[r2SCAN+rVV10] amorphous Ge87Si13 oxide (remark: a learned potential made the glass): Cahill-Pohl minimum thermal conductivity at 300 K = 0.69 W/m-K, high-temperature limit of the Cahill-Pohl minimum thermal conductivity = 0.74 W/m-K, longitudinal sound velocity v_l = 3.89 km s⁻¹, shear sound velocity = 2.28 km s⁻¹